Calculated properties

1. Ta4CuAg3Al4 (P2/m): PBEsol atomic volume 15.6 A^3/atom
2. Mo2BP (P63/mmc): revTPSS electronic DOS in a window of about ±0.2 eV centered on the Fermi energy 0.599 states/eV per atom
3. MgZn3Se3Te (P3m1): HSE06 theoretical VBM–CBM gap 1.57 eV
4. Ag2GeTe2S (Cmc21): r2SCAN (remark: without LO-TO splitting) top zone-centre optical mode 314 cm-1
5. CdZn2Se2Te (P3m1): r2SCAN theoretical lowest direct bandgap 0.318 eV
6. CdBe3S3Se (Pmm2), under uniaxial strain of +3% in the [100] direction: TM strain-induced change in total energy 5.253 meV/atom, σ (uniaxial, tension positive) 3.284 GPa
7. Sr2AuO2Br (R-3m): HSE06 theoretical VBM–CBM gap 3.85 eV
8. Cr2Pt4NiPd (I4/mmm): SevenNet-l3i5 (machine-learned potential) heat of formation -0.22 eV atom⁻¹